Simulation summary

HI adsorbed on Si-terminated MnP-type RhSi(011) (axes b < a < c) precovered with 8.8 I per nm², 1.58 nm² surface supercell; rev-vdW-DF2 (remark: this method missed its lab check on clean surfaces); surface binding energy of the adsorbate, Eb (negative if bound): -0.32 eV
Si, defect pair of substitutional gold and substitutional gallium, charge +1, spin 1/2, about Cs symmetry, nucleus: Si with 4 Si at 2.35 to 2.36 Å, 3.75 Å from the atom with the most spin, mean of 2 alike; PBEsol on HSE06 geometries (remark: the isotropic part lacks core polarization); A_iso(²⁹Si): -13.6 MHz; axial component b of the ²⁹Si hyperfine tensor (A∥ = a + 2b): -3.93 MHz
GaAlSb2 (P-4m2), Hf on Al's site, an ordered alloy, in the growth that favours it most, with chemical potentials relative to the elements of -1.19 eV for Hf and -0.26 eV for Al; r2SCAN+rVV10 with HSE06 band edges (remark: not converged with the cell's size; not checked against measurements); ΔEf(q = -1) with the Fermi energy at the VBM: 3.92 eV
M-phase (P21/c) Hf0.5Zr0.5O2 (011) film with 8 layers of metal ions and vacuum on both sides, alternating Hf and Zr planes, 1 O adsorbed as peroxide on each surface per 38 Å² cell; r2SCAN+rVV10 (remark: the same calculation in HSE06 missed its lab check; the k-mesh can miss a band edge); ionization energy from the bulk VBM at the surface with the higher vacuum level: 7.62 eV; bulk-referenced ionization potential on the side with the lower vacuum level: 7.47 eV